DFT results

1. bare Mo(110) vs. amorphous HfO₂ at an F density of 6.7 nm⁻², initial uptake of MoOCl4 with no inhibitor, gas-phase precursor at a pressure of 10 Pa: transition-state theory on optB88-vdW//r2SCAN+rVV10 (no better than guessing on published processes) (remark: r2SCAN+rVV10 missed its lab check on sticking probabilities; first steps on ideal surfaces, not a film's selectivity; one patch of a glass that a learned potential made; the slab has a lower form; this approach missed its lab check on selectivity; uptake on Mo(110) may be too high; uptake on fluorinated HfO2 may be too low) log10(r(Mo(110))/r(fluorinated HfO₂)) at 250 °C 0.8